Computed values

HfZrO4 (Pc); PET-OMAD-S (machine-learned potential); average volume per atom 11.5 Å^3/atom